First-principles data

According to r2SCAN, FeIrSi (Pnma) has an average Bader charge of Fe of 0.53 e, an average Bader charge of Ir of -1.42 e and an average Bader charge of Si of 0.89 e.

According to r2SCAN, YRh$_{3}$In$_{2}$ (P$\bar{3}$m1) has an average Bader volume of Y of 13.2 Å³, an average Bader volume of Rh of 19.7 Å³ and an average Bader volume of In of 16.2 Å³.

At the r²SCAN+rVV10 level, Cs$_{3}$PaSe$_{4}$ (Cmmm) shows a main component V$_{zz}$ of the EFG tensor at Pa of -31.7 ×10²¹ V/m² and an EFG asymmetry parameter η at the Pa site of 0.79.

At the HSE06 level, TaBrCl4 (P-1) shows a computed min. direct gap of 3.61 eV, a computed band gap in the presence of spin-orbit coupling of 3.42 eV and a computed E$_{g}$^dir (with SOC) of 3.47 eV.

At the r2SCAN level, Zr$_{2}$VAgN (P4/mmm) shows a number of electrons in occupied 4d states per Zr atom of 2.9, a Zr 4d-band center vs. E$_{F}$ (occupied states) of -2.29 eV, a number of electrons in occupied 3d states per V atom of 3.7, a V 3d-band center vs. E$_{F}$ (occupied states) of -1.68 eV, a number of electrons in occupied 4d states per Ag atom of 9.7 and an Ag 4d-band center vs. E$_{F}$ (occupied states) of -5.25 eV.

According to HSE06, BeVF4 (Cmcm) has a computed min. direct gap of 4.63 eV.

According to r²SCAN+rVV10, NpO$_{2}$Br (P2$_{1}$/m) has a ΔH$_{f}$ of -2.72 eV/atom.

At the r2SCAN level, Cr$_{2}$MnRu (P4mm) (remark: metallic, and in good metals electrons carry most of the heat) shows a Pugh's ductility index (B/G) of 1.47, a longitudinal wave velocity of 5.66 km s⁻¹, a v$_{t}$ of 3.38 km s⁻¹, a Debye sound velocity v$_{D}$ of 3.74 km s⁻¹, a Debye temperature of 469 K and a minimum lattice contribution to the thermal conductivity of 1.2 W/(m·K).

At the r²SCAN+U level, Na$_{4}$MgNi$_{4}$O$_{10}$ (P1) shows a computed min. direct gap of 0.59 eV.

According to r2SCAN, La$_{2}$CoPd$_{3}$As$_{4}$ (P$\bar{4}$m2) has an atomic volume of 19.3 Å³/atom.

According to r²SCAN+rVV10, Y$_{4}$SnSe$_{2}$S (Imma) has a 450 nm reflectance of 34 %, a 550 nm reflectance of 32 %, a 633 nm reflectance of 32 % and a 650 nm reflectance of 32 %.

According to r²SCAN+rVV10, KBaHI$_{2}$ (P4/nmm) has an average Bader charge of K of 0.81 e, an average Bader charge of Ba of 1.48 e, an average Bader charge of H of -0.71 e and an average Bader charge of I of -0.79 e.